Computed values

| Compound | System | Theory | Remark | Result |
|---|---|---|---|---|
| amorphous InGaZnO4 (cooled at 3 K/ps) | O atom (neighbours Ga at 1.90 Å (which has 4 O), In at 2.20 Å (7 O), In at 2.21 Å (6 O), In at 2.57 Å (6 O); 3.27 Å from the defect) at an O vacancy (charge 0; the missing O was bonded to 2 Ga and 1 Zn; nearest metals Ga at 1.4 Å, Zn at 1.4 Å, Ga at 2.1 Å, Zn at 3.5 Å and Zn at 3.6 Å) | DFT-r2SCAN | such values missed their lab check; a learned potential made the glass | nuclear quadrupole coupling constant C_Q of ¹⁷O 1.46 MHz; asymmetry parameter of the nuclear quadrupole interaction 0.65 |
| indium zinc oxide (amorphous, 1 In per 5 Zn) | O atom (bonded to 4 Zn; 3.04 Å from the defect) at an O vacancy holding two H (charge +2; as one H on metal and a hydroxyl; the missing O was bonded to 1 In and 3 Zn; nearest metals Zn at 1.9 Å, Zn at 2.2 Å, In at 2.3 Å, Zn at 2.8 Å and Zn at 3.1 Å) | HSE06 on r2SCAN geometries | such values missed their lab check; a learned potential made the glass | nuclear quadrupole coupling constant C_Q of ¹⁷O 2.45 MHz |
| amorphous In-Ga-Zn oxide (In:Ga:Zn = 1:1:4) | O atom (bonded to 1 In and 2 Zn; 3.57 Å from the defect) at interstitial H (charge -1; as H on metal; nearest metals Ga at 1.6 Å, Zn at 2.6 Å, Zn at 2.9 Å, Zn at 3.0 Å and Zn at 3.0 Å) | DFT-r2SCAN | such values missed their lab check; a learned potential made the glass; usually not the lowest form at this charge | nuclear quadrupole coupling constant C_Q of ¹⁷O -3.25 MHz; asymmetry parameter of the nuclear quadrupole interaction 0.71 |
| amorphous 2:3:1 indium-gallium-zinc oxide | O atom (bonded to 1 In and 3 Ga; 3.71 Å from the defect) at interstitial H (charge -1; as H on metal; nearest metals Zn at 1.6 Å, Ga at 2.6 Å, Ga at 2.7 Å, Ga at 3.1 Å and Ga at 3.1 Å) | LAK on r2SCAN geometries | such values missed their lab check; a learned potential made the glass; usually not the lowest form at this charge; the sign means little, as η is near 1 | nuclear quadrupole coupling constant C_Q of ¹⁷O 2.66 MHz |
| amorphous 3:1:1 indium-gallium-zinc oxide | O atom (bonded to 2 In and 2 Ga; 3.61 Å from the defect) at interstitial H (charge +1; as a hydroxyl; nearest metals In at 2.4 Å, In at 2.5 Å, In at 2.6 Å, Ga at 3.1 Å and In at 3.1 Å) | HSE06 on r2SCAN geometries | such values missed their lab check; a learned potential made the glass | nuclear quadrupole coupling constant C_Q of ¹⁷O 4.48 MHz |
| gallium zinc oxide (amorphous, 1 Ga per 5 Zn) | O atom (bonded to 1 Ga and 2 Zn; 2.72 Å from the defect) at an O vacancy (charge +2; the missing O was bonded to 1 Ga and 2 Zn; nearest metals Zn at 2.0 Å, Ga at 2.0 Å, Zn at 2.5 Å, Zn at 3.2 Å and Ga at 3.2 Å) | LAK on r2SCAN geometries | such values missed their lab check; a learned potential made the glass | nuclear quadrupole coupling constant C_Q of ¹⁷O 4.07 MHz |
| indium gallium oxide (amorphous, 1 In per 1 Ga) | O atom (bonded to 4 In; 3.00 Å from the defect) at interstitial H (charge -1; as H on metal; nearest metals In at 1.9 Å, In at 2.3 Å, In at 2.7 Å, In at 3.2 Å and Ga at 3.4 Å) | LAK on r2SCAN geometries | such values missed their lab check; a learned potential made the glass; usually not the lowest form at this charge | nuclear quadrupole coupling constant C_Q of ¹⁷O 3.85 MHz |
| amorphous 1:3:6 indium-gallium-zinc oxide | O atom (bonded to 2 Ga and 2 Zn; to 2 Ga and 1 Zn without the defect; 3.43 Å from the defect) at an O vacancy (charge +2; the missing O was bonded to 1 Ga and 3 Zn; nearest metals Zn at 2.0 Å, Zn at 2.5 Å, Zn at 2.7 Å, Ga at 2.8 Å and Ga at 3.1 Å) | DFT-r2SCAN | such values missed their lab check; a learned potential made the glass; includes a lasting rearrangement of the glass | nuclear quadrupole coupling constant C_Q of ¹⁷O 3.66 MHz; asymmetry parameter of the nuclear quadrupole interaction 0.07 |
| amorphous In₂O₃ (a-In₂O₃) | O atom (bonded to 3 In; 2.65 Å from the defect) at an O vacancy (charge 0; the missing O was bonded to 3 In; nearest metals In at 1.9 Å, In at 2.4 Å, In at 3.1 Å, In at 3.7 Å and In at 3.8 Å) | DFT-r2SCAN | such values missed their lab check; a learned potential made the glass; the structure isn't a minimum in HSE06; it may ionize in a larger cell; includes a lasting rearrangement of the glass | nuclear quadrupole coupling constant C_Q of ¹⁷O 3.69 MHz; asymmetry parameter of the nuclear quadrupole interaction 0.66 |
| indium gallium oxide (amorphous, 3 In per 1 Ga) | O atom (bonded to 4 In; 3.15 Å from the defect) at an O vacancy (charge +2; the missing O was bonded to 4 In and 1 Ga; nearest metals Ga at 2.2 Å, In at 2.2 Å, In at 2.4 Å, In at 2.5 Å and In at 2.6 Å) | DFT-r2SCAN | such values missed their lab check; a learned potential made the glass; includes a lasting rearrangement of the glass | nuclear quadrupole coupling constant C_Q of ¹⁷O 2.02 MHz; asymmetry parameter of the nuclear quadrupole interaction 0.89 |
| amorphous In-Ga-Zn oxide (In:Ga:Zn = 3:1:2) | O atom (bonded to 1 In, 1 Ga and 1 Zn; 3.92 Å from the defect) at an O vacancy holding one H (charge -1; as H on metal; the missing O was bonded to 3 In; nearest metals In at 1.5 Å, In at 2.2 Å, Ga at 2.5 Å, In at 2.7 Å and In at 3.5 Å) | LAK on r2SCAN geometries | such values missed their lab check; a learned potential made the glass; it may ionize in a larger cell; metals trap two of the electrons, and in HSE06 such forms are almost never as stable as charge +1; includes a lasting rearrangement of the glass | nuclear quadrupole coupling constant C_Q of ¹⁷O 4.88 MHz |
| amorphous In-Ga-Zn oxide (In:Ga:Zn = 1:3:2) | O atom (bonded to 3 In and 1 Ga; 3.87 Å from the defect) at an O vacancy (charge +2; the missing O was bonded to 1 In and 3 Ga; nearest metals Ga at 2.2 Å, In at 2.3 Å, Ga at 2.5 Å, Ga at 2.6 Å and Ga at 3.0 Å) | DFT-r2SCAN | such values missed their lab check; a learned potential made the glass | nuclear quadrupole coupling constant C_Q of ¹⁷O -3.29 MHz; asymmetry parameter of the nuclear quadrupole interaction 0.42 |
| amorphous In-Ga-Zn oxide (In:Ga:Zn = 1:1:2) | O atom (bonded to 3 In and 1 Zn; 2.59 Å from the defect) at interstitial H (charge +1; as a hydroxyl; nearest metals Zn at 2.3 Å, In at 2.6 Å, In at 2.8 Å, Ga at 2.8 Å and Zn at 3.3 Å) | DFT-r2SCAN | such values missed their lab check; a learned potential made the glass | nuclear quadrupole coupling constant C_Q of ¹⁷O 3.24 MHz; asymmetry parameter of the nuclear quadrupole interaction 0.60 |
| indium zinc oxide (amorphous, 1 In per 3 Zn) | O atom (bonded to 4 Zn; 3.02 Å from the defect) at an O vacancy holding one H (charge -1; as H on metal; the missing O was bonded to 4 Zn; nearest metals Zn at 1.3 Å, Zn at 1.7 Å, Zn at 1.7 Å, Zn at 2.8 Å and In at 3.3 Å) | HSE06 on r2SCAN geometries | such values missed their lab check; a learned potential made the glass; it may ionize in a larger cell; metals trap two of the electrons, and in HSE06 such forms are almost never as stable as charge +1; includes a lasting rearrangement of the glass | nuclear quadrupole coupling constant C_Q of ¹⁷O 2.83 MHz |
| amorphous 1:2:1 indium-gallium-zinc oxide | O atom (bonded to 1 In, 1 Ga and 1 Zn; 3.64 Å from the defect) at an O vacancy holding one H (charge -1; as H on metal; the missing O was bonded to 1 In and 2 Ga; nearest metals In at 1.6 Å, Ga at 1.7 Å, Ga at 2.0 Å, Zn at 3.4 Å and In at 3.8 Å) | HSE06 on r2SCAN geometries | such values missed their lab check; a learned potential made the glass; metals trap two of the electrons, and in HSE06 such forms are almost never as stable as charge +1 | nuclear quadrupole coupling constant C_Q of ¹⁷O -4.00 MHz |
| amorphous In-Ga-Zn oxide (In:Ga:Zn = 4:2:3) | O atom (bonded to 1 In, 2 Ga and 1 Zn; 2.94 Å from the defect) at interstitial H (charge -1; as H on metal; nearest metals In at 1.9 Å, In at 1.9 Å, Zn at 3.5 Å, Zn at 3.5 Å and In at 3.6 Å) | LAK on r2SCAN geometries | such values missed their lab check; a learned potential made the glass; usually not the lowest form at this charge; includes a lasting rearrangement of the glass | nuclear quadrupole coupling constant C_Q of ¹⁷O -1.58 MHz |
| amorphous 5:1:3 indium-gallium-zinc oxide | O atom (bonded to 2 In and 2 Zn; 3.25 Å from the defect) at interstitial H (charge -1; as H on metal; nearest metals In at 1.9 Å, In at 2.1 Å, Ga at 2.2 Å, Zn at 3.0 Å and Zn at 3.1 Å) | HSE06 on r2SCAN geometries | such values missed their lab check; a learned potential made the glass; usually not the lowest form at this charge | nuclear quadrupole coupling constant C_Q of ¹⁷O -4.07 MHz |
| amorphous 2:2:1 indium-gallium-zinc oxide | O atom (bonded to 2 In and 1 Ga; 2.56 Å from the defect) at interstitial H (charge -1; as H on metal; nearest metals In at 1.8 Å, Ga at 1.9 Å, Zn at 3.3 Å, In at 3.4 Å and In at 3.4 Å) | DFT-r2SCAN | such values missed their lab check; a learned potential made the glass; usually not the lowest form at this charge; includes a lasting rearrangement of the glass | nuclear quadrupole coupling constant C_Q of ¹⁷O 5.36 MHz; asymmetry parameter of the nuclear quadrupole interaction 0.16 |
| indium gallium oxide (amorphous, 2 In per 1 Ga) | O atom (bonded to 1 In and 2 Ga at 1.87 to 2.24 Å), sample 1, generated by quenching, no defect introduced | HSE06 on r2SCAN geometries | such values missed their lab check; a learned potential made the glass | nuclear quadrupole coupling constant C_Q of ¹⁷O 2.66 MHz |
| amorphous 2:1:1 indium-gallium-zinc oxide | O atom (bonded to 2 In, 1 Ga and 1 Zn at 1.90 to 2.28 Å), sample 3, generated by quenching, no defect introduced | LAK on r2SCAN geometries | such values missed their lab check; a learned potential made the glass | nuclear quadrupole coupling constant C_Q of ¹⁷O 1.67 MHz |
| amorphous 4:1:1 indium-gallium-zinc oxide | O atom (bonded to 3 In and 1 Ga at 2.18 to 2.21 Å), sample 1, generated by quenching, no defect introduced | r2SCAN with semicore states | such values missed their lab check; a learned potential made the glass | nuclear quadrupole coupling constant C_Q of ¹⁷O 3.02 MHz |
| indium gallium oxide (amorphous, 1 In per 5 Ga) | O atom (bonded to 1 In and 2 Ga; 2.27 Å from the defect) at interstitial H (charge +1; as a hydroxyl; nearest metals Ga at 2.5 Å, Ga at 2.5 Å, Ga at 2.7 Å, Ga at 2.8 Å and Ga at 3.1 Å) | LAK on r2SCAN geometries | such values missed their lab check; a learned potential made the glass | nuclear quadrupole coupling constant C_Q of ¹⁷O 4.36 MHz |
| amorphous In-Ga-Zn oxide (In:Ga:Zn = 1:4:1) | O atom (bonded to 1 In and 2 Ga; 3.95 Å from the defect) at interstitial H (charge +1; as a hydroxyl; nearest metals Ga at 2.5 Å, Ga at 2.5 Å, Ga at 2.7 Å, Ga at 2.7 Å and Ga at 2.8 Å) | DFT-r2SCAN | such values missed their lab check; a learned potential made the glass | nuclear quadrupole coupling constant C_Q of ¹⁷O 5.41 MHz; asymmetry parameter of the nuclear quadrupole interaction 0.30 |